When CH3NC(CH3)NCH adsorbed on Ru(0001) is calculated with r2SCAN+rVV10//rev-vdW-DF2 (remark: the same calculation in rev-vdW-DF2 missed its lab check), the ΔE_form with CH4, NH3 and H2 gases as the energy reference is 3.67 eV.
We ran r2SCAN+rVV10//rev-vdW-DF2 on the cyclic adsorbate cyclo[C(CH2CH3)CH2CH2CHCH] on a Mo(110) slab (remark: the same calculation in rev-vdW-DF2 missed its lab check) and found that its ΔE_form (ref. CH4(g) and H2(g)) is 4.91 eV.
We ran r2SCAN meta-GGA on interstitial Cl in amorphous InGaZnO4 (at a site where it rests at charge -1 as a chloride ion, with Cl bonded to In at 2.57 Å, In at 2.71 Å, In at 2.99 Å, Fermi level at the conduction band minimum, against ½Cl2) (remark: a learned potential made the glass; not checked against measurements; one site in one model) and found that its E^f (q = -1) is -1.13 eV.